triclinic NbV₂Fe₃Ir₃Ni₃ (P1̄, triclinic) | PBEsol (remark: doubtful) | magnetization M 0.4 μB/atom
tetragonal Ti-Al-Cu compound Ti₂AlCu (P4/mmm, tetragonal), on the lattice of Ti2AlAg | HSE06 | magnetization M 0.5 μB/atom
trigonal calcium osmium ruthenium oxide CaOsRuO₆ (P312, trigonal), on the lattice of SrOsRuO6 | LDA | magnetization M 0.0 μB/atom
Mn2As (P4/nmm), +3% uniaxial strain along [100] | mTASK | magnetization M 2.9 μB/atom
tetragonal ordered Pt₄CoZn₀.₅Hg₀.₅ (I4/mmm, tetragonal) | HSE06 | magnetization M 0.5 μB/atom
tetragonal Fe-Rh-In compound FeRh₂In (P4/mmm, tetragonal), -4.5% uniaxial strain along [100] | AM05 | magnetization M 1.1 μB/atom
tetragonal barium chromium nickel arsenide BaCrNiAs₂ (I4̄m2, tetragonal), +3.6% biaxial strain in the (100) plane, other dimensions held | r2SCAN+rVV10 (remark: doubtful) | magnetization M 0.4 μB/atom
rhombohedral Fe-Zn compound FeZn₅ (R32, rhombohedral) | LDA (remark: not the ground state) | magnetization M 0.2 μB/atom
cubic Sc-Zr-Ni compound ScZrNi₂ (Fm3̄m, cubic), on the lattice of ScZrRu2 | WC | magnetization M 0.0 μB/atom
hcp Co (P6₃/mmc, hexagonal), -2% uniaxial strain along [1-100] | PBEsol | magnetization M 1.6 μB/atom [experimental value: unstrained Co (P63/mmc): saturation moment per atom = 1.8 μB (saturation magnetization)]
cubic Mn-Ni-Pt-Al compound MnNiPtAl (F4̄3m, cubic) | HSE06 (remark: doubtful: the run may have ended in a false, metastable or unconverged electronic or spin state) | magnetization M 1.4 μB/atom
tetragonal Rh-Co compound RhCo₅ (P4/mmm, tetragonal) | TM | magnetization M 1.6 μB/atom
GdTeSe2O (P4/nmm) | PBEsol+U | magnetization M 1.4 μB/atom
AgNi2VS4 (P-42m), +2.4% uniaxial strain along [110] | r2SCAN | magnetization M 0.2 μB/atom
orthorhombic Gd-Mn-Ni compound Gd₂MnNi₂ (Immm, orthorhombic) | PBEsol | magnetization M 2.3 μB/atom
ZrTiVN3 (P312) | r2SCAN | magnetization M 0.3 μB/atom
L10 IrMn (P4/mmm), +0.75% uniaxial strain along [001] | PBEsol | magnetization M 0.0 μB/atom
orthorhombic iron indium boride Fe₂InB₂ (Cmmm, orthorhombic), on the lattice of Fe2AlB2 | PBEsol | magnetization M 0.3 μB/atom
triclinic CaMnBr₅Cl (P1, triclinic) | HSE06 | magnetization M 0.4 μB/atom
cubic Ti-Ru-Ni-Al compound TiRuNiAl (F4̄3m, cubic), on the lattice of TiFeNiAl | r2SCAN+rVV10 | magnetization M 0.1 μB/atom
tetragonal platinum cobalt nickel silicide PtCoNi₂Si₂ (P4mm, tetragonal), on the lattice of PtPdNi2Si2 | HSE06 | magnetization M 0.2 μB/atom
Gd2BiO2 (I4/mmm), +1% biaxial strain in the (001) plane | SCAN+rVV10 | magnetization M 2.8 μB/atom
tetragonal iron copper nitride FeCuN (P4/nmm, tetragonal), at 12 GPa | HISS | magnetization M 1.5 μB/atom
tetragonal Mn-Zn-Ga compound MnZnGa (P4/nmm, tetragonal) | HSE06 | magnetization M 1.3 μB/atom